Computed values

formula & space group & system & functional & remark & net spin on all the C atoms [electrons] & net spin on all the Si atoms [electrons] & net spin on all the Ti atoms [electrons] \\
\hline
4H-SiC & P6$_{3}$mc, hexagonal & Si$_{\mathrm{C}}$–Ti$_{\mathrm{Si}}$ center, 4H, charge state +3, S = 1/2, C(k) and Si(k) sites, approx. Cs symmetry & r²SCAN on HSE06 geometries & the ground state is unsure & 0.17 & 0.25 & 0.58 \\